compound & space group & theory & average electron effective mass [m₀] \\
\hline
tetragonal AgLaO$_{4}$Ti & P4/nmm & r²SCAN & 0.71 \\